Calculated properties

According to r2SCAN on r2SCAN+rVV10 geometries, an unsupported (011) nanosheet comprising 8 cationic layers of orthorhombic Pca21-HfO2 (polar axis c, with 1 × (3 O replaced by 2 N) on each face per 37 Å² cell) (remark: not checked against measurements) has an energy of the parent bulk crystal relative to the bulk monoclinic (P21/c) phase of 61.7 meV per cation and a vacuum level (VL) offset of the +P face with respect to the −P face of -1.17 eV.

At the r2SCAN+rVV10 level, a freestanding Hf0.5Zr0.5O2 membrane with (001) faces and 6 cation layers, derived from the tetragonal P42/nmc polymorph (indexed on a 3.6 × 3.6 × 5.2 Å cell, Hf and Zr in alternate planes, with 1 H2O taken up on each face per 26 Å² cell) (remark: not checked against measurements) shows an energy of the parent bulk crystal relative to the bulk monoclinic (P21/c) phase of 94.5 meV per cation.

At the one-shot HSE06 on r2SCAN+rVV10 orbitals and geometries level, a free-standing (112) film of 8 cation layers cut from tetragonal (P42/nmc) ZrO2 (indexed on a 3.6 × 3.6 × 5.2 Å cell, with 1 × (O replaced by 2 F) on each face per 37 Å² cell) (remark: not checked against measurements) shows an energy of the parent bulk crystal relative to the bulk monoclinic (P21/c) phase of 96.6 meV per cation.